Calculated properties

Q: What does DFT (r2SCAN) give for BaF4Sr (I41/amd, #141)?
A: The volume is 17.9 Å3/atom.

Q: What does hybrid DFT (HSE06) give for InNaTe2 (I-42d, #122)?
A: The theoretical band gap is 2.12 eV.

Q: What does Meep, on r²SCAN with the gap of HSE06 give for BiRhO3 (Pnma)?
A: The polarization extinction ratio (PER) of the wire grid at 193 nm is 31.8 dB and the TM transmittance of the wire-grid polarizer at 193 nm is 25 %.

Q: What does DFT (r2SCAN) give for Cd2Cs2Hg15 (R-3m, #166)?
A: The E_form is -0.12 eV per atom.

Task: estimate the AMSET without the carriers' screening of phonons (r²SCAN's bands fitted to HSE06's, with spin-orbit coupling) result for GeI2La2 (R-3m, #166) (temperature: 900, bands: hse06, carriers: electrons, doping: 19).
Answer: μe (AMSET, 900 K) 11 cm²/(V s), electron mobility μe at 900 K along the second-highest-mobility axis (AMSET) 17 cm²/(V s), Fröhlich scattering fraction for electrons in the impurity-free crystal at 900 K 94 %, polar optical phonon scattering rate of electrons in the pure crystal at 900 K 305.0 per ps, μe (n = 10¹⁹ cm⁻³, 900 K, AMSET) 11 cm²/(V s) and σ (AMSET, ne = 10¹⁹ cm⁻³, T = 900 K) 25 S/cm

Q: What does DFT (r2SCAN) give for HfN3Ti2 (P-3m1, #164)?
A: The crystal density is 8.55 g/cm^3, the decomposition energy (negative if stable) is 37 meV per atom, the cohesive energy of the solid is 6.91 eV per atom and the total density of states (TDOS) at EF is 0.35 per eV per atom.

Task: estimate the r²SCANh result for MgCN2 (magnesium cyanamide) (R-3m, #166).
Answer: ε∞ 3.16, lowest zone-centre optical mode frequency 260 cm⁻¹ and wavenumber of the highest vibrational mode at the Brillouin zone center with TO–LO splitting 2312 cm⁻¹

Q: What does DFT (r2SCAN) give for Sr2AlIrO6 (Fm-3m)?
A: The maximum local magnetic moment is 0.69 μ_B, the spontaneous magnetization is 0.00 T, the abs((N_↑ − N_↓)/(N_↑ + N_↓)) at EF is 0.00 % and the magnetic energy difference ΔE = E_other − EFM (lowest-energy other order) is -24 meV per magnetic atom.

Task: estimate the DFT (r2SCAN) result for ScTiAu4 (P4/mmm).
Answer: K0 148 GPa

Task: estimate the DFT (r2SCAN) result for AuInNb8 (Cmmm, #65).
Answer: shear modulus G 30 GPa and Young's modulus 86 GPa

Task: estimate the rev-vdW-DF2 result for In2Sb3Sn2 (R-3m, #166).
Answer: net magnetic moment μ 0.00 μB/atom

Q: What does r²SCAN+U give for Cu4K2O3 (I4/mmm, #139)?
A: The E_form is -0.90 eV per atom.

Q: What does strained cells' stresses (r²SCAN+rVV10) give for AuBa2P (Fm-3m, #225) (temperature: 600, bands: hse06, carriers: holes, doping: 19)?
A: The P-wave modulus (AMSET input) is 78 GPa.

Q: What does DFT (r2SCAN) give for the (001) surface of TlP (P212121)?
A: The ionization energy is 3.84 eV.

Q: What does r²SCAN+rVV10 give for NaSiB6 (Cmce)?
A: The decomposition energy (negative if stable) is 11 meV per atom.

Task: estimate the DFT (r2SCAN) result for Sc5As3Te2 (R-3m).
Answer: volume 22.4 Å3/atom

Q: What does DFT (r2SCAN) give for DyNiSn4 (Cmmm)?
A: The E_form is -0.27 eV per atom.

Q: What does hybrid DFT (HSE06) give for SSi2Te (P1, #1)?
A: The theoretical band gap is 1.08 eV.

Q: What does r²SCAN+rVV10 give for AlAs4Ga7Sb4 (P-42m, #111)?
A: The shear modulus G is 40 GPa and the Young's modulus is 98 GPa.

Q: What does Boltzmann equation in the hybrid HSE06 give for MnGe3O8 (Cmmm) (temperature: 300) (remark: without scattering by spins)?
A: The average lattice thermal conductivity at 300 K from the Boltzmann transport equation (HSE06) is 40.76 W m⁻¹ K⁻¹, the LTC in the most thermally resistive direction at 300 K from the phonon Boltzmann equation at the HSE06 level is 32.83 W m⁻¹ K⁻¹ and the κL,max/κL,min at 300 K (HSE06, BTE) is 1.61.

Q: What does DFT (r2SCAN) give for a (001)-oriented surface of Al19Fe7Ga5 (Pm, #6) (spin-paired calculation) (remark: may be polar)?
A: The surface energy is 1.52 J/m2.

Q: What does r²SCAN, from the optical spectrum give for Mg14Ti7O12N9 (P-3m1)?
A: The plasma frequency of the Drude term is 2.81 eV.

Task: estimate the DFT (r2SCAN) result for Lu6S4Se (C2/m, #12).
Answer: K0 95 GPa

Task: estimate the DFT-PBEsol result for Ir2P (diiridium phosphide) (Fm-3m, #225).
Answer: square-wire resistivity ρ (w = 8 nm, T = 300 K, SOC included) 16.9 uOhm cm

Q: What does HSE06+D3 give for ScSb3Te6 (R-3m)?
A: The E_form is -0.45 eV per atom.

Q: What does Boltzmann equation in r²SCAN give for CF2Y2 (P63mc, #186) (temperature: 300)?
A: The average lattice thermal conductivity at 300 K from the Boltzmann transport equation with r2SCAN is 5.69 W m⁻¹ K⁻¹, the lattice thermal conductivity along the least conductive direction at 300 K (r2SCAN) is 2.07 W m⁻¹ K⁻¹, the lattice thermal conductivity anisotropy κ_max/κ_min at 300 K (r2SCAN) is 3.6, the r2SCAN average phonon linewidth-to-frequency ratio at 300 K is 2.1 % and the wave-like tunneling fraction of the lattice thermal conductivity at 300 K from the Boltzmann transport equation with r2SCAN is 5.26 %.

Q: What does r²SCAN+U give for K3VO4 (potassium orthovanadate) (Pnma, #62)?
A: The crystal density is 2.66 g/cm^3 and the decomposition energy (negative if stable) is -147 meV per atom.

Task: estimate the r²SCAN+rVV10, averaged at 300 K result for AgAlF7Tl (Imma, #74).
Answer: average effective mass of holes 8.84 mₑ

Q: What does r²SCAN+rVV10 give for SSe11 (C2, #5)?
A: The largest eigenvalue of κ_lat (r2SCAN, phonon BTE, T = 300 K) is 2.89 W m⁻¹ K⁻¹.

Task: estimate the G0W0@r²SCAN result for AlNO2Si (Cc, #9).
Answer: theoretical min. direct gap (G0W0, incl. SOC) 7.46 eV and theoretical ΔEg (direct minus fundamental, SOC-corrected G0W0) 0.09 eV

Task: estimate the a learned potential, Reuss's bound at 300 K, on a structure that the potential relaxed and DFT didn't result for CeLa2N12W3Zr2 (I41/acd, #142).
Answer: Reuss bulk modulus at 300 K from a machine-learning interatomic potential 166.5 GPa

Q: What does the Boltzmann equation for a metal (r²SCAN, scaled by Ziman's formula, with PBEsol's spin-orbit correction) give for C36 TaZn2 (P63/mmc)?
A: The phonon-limited resistivity at 77 K from the Ziman formula (r2SCAN, including any spin-orbit correction) is 5.00 uOhm cm.